DFT results

Compound  Symmetry  Functional  Result
Rh8Pt  I4/mmm  r²SCAN  mean Bader charge on rhodium atoms 0.04 e; mean Bader charge on platinum atoms -0.33 e
C30H30Fe2N6O11  C2  r2SCAN+rVV10  mean Bader charge on nitrogen atoms -1.34 e; mean Bader charge on hydrogen atoms 0.09 e; mean Bader charge on iron atoms 1.83 e; mean Bader charge on carbon atoms 0.50 e; mean Bader charge on oxygen atoms -1.23 e
Ca2ThPuN4  P2/m  r²SCAN  mean Bader charge on calcium atoms 1.46 e; mean Bader charge on thorium atoms 2.31 e; mean Bader charge on plutonium atoms 2.01 e; mean Bader charge on nitrogen atoms -1.81 e
K4MnRu4(CO3)8·8H2O  P-1  r2SCAN+U+rVV10  mean Bader charge on potassium atoms 0.89 e; mean Bader charge on manganese atoms 1.61 e; mean Bader charge on ruthenium atoms 1.40 e; mean Bader charge on hydrogen atoms 0.62 e; mean Bader charge on carbon atoms 2.34 e; mean Bader charge on oxygen atoms -1.23 e
SrRhCuZn  R3m  r²SCAN  mean Bader charge on strontium atoms 1.36 e; mean Bader charge on rhodium atoms -1.05 e; mean Bader charge on copper atoms -0.32 e; mean Bader charge on zinc atoms 0.01 e
Mn7SbO8(AsO4)  Imma  r2SCAN+U  mean Bader charge on manganese atoms 1.52 e; mean Bader charge on antimony atoms 3.02 e; mean Bader charge on arsenic atoms 2.79 e; mean Bader charge on oxygen atoms -1.37 e
LiErW2O8  P2/c  r²SCAN  mean Bader charge on lithium atoms 0.92 e; mean Bader charge on erbium atoms 2.30 e; mean Bader charge on tungsten atoms 3.10 e; mean Bader charge on oxygen atoms -1.18 e
Y3Cu8Zn  R3m  r²SCAN  mean Bader charge on yttrium atoms 1.56 e; mean Bader charge on copper atoms -0.56 e; mean Bader charge on zinc atoms -0.18 e
La2Ni4CuGe3  P-4m2  r²SCAN  mean Bader charge on lanthanum atoms 1.55 e; mean Bader charge on nickel atoms -0.40 e; mean Bader charge on copper atoms -0.19 e; mean Bader charge on germanium atoms -0.43 e
Sr2ScAsO6  Fm-3m  r²SCAN  mean Bader charge on strontium atoms 1.63 e; mean Bader charge on scandium atoms 2.08 e; mean Bader charge on arsenic atoms 2.91 e; mean Bader charge on oxygen atoms -1.37 e
Cs2Rb3InI6  C2/m  r2SCAN+rVV10  mean Bader charge on cesium atoms 0.81 e; mean Bader charge on rubidium atoms 0.82 e; mean Bader charge on indium atoms 0.65 e; mean Bader charge on iodine atoms -0.79 e
ScFeCoB2  I-4m2  r²SCAN  mean Bader charge on scandium atoms 1.65 e; mean Bader charge on iron atoms 0.21 e; mean Bader charge on cobalt atoms -0.21 e; mean Bader charge on boron atoms -0.83 e
Sr3CaPd  Cm  r²SCAN  mean Bader charge on strontium atoms 0.67 e; mean Bader charge on calcium atoms 0.49 e; mean Bader charge on palladium atoms -2.51 e
Sr2MgRh4Sn3  P-4m2  r²SCAN  mean Bader charge on strontium atoms 1.40 e; mean Bader charge on magnesium atoms 1.50 e; mean Bader charge on rhodium atoms -1.16 e; mean Bader charge on tin atoms 0.12 e
PaS3  P2_1/m  r2SCAN+rVV10  mean Bader charge on protactinium atoms 2.32 e; mean Bader charge on sulfur atoms -0.77 e
lithium antimony hexafluoride  R-3  r²SCAN  mean Bader charge on lithium atoms 0.93 e; mean Bader charge on antimony atoms 3.43 e; mean Bader charge on fluorine atoms -0.73 e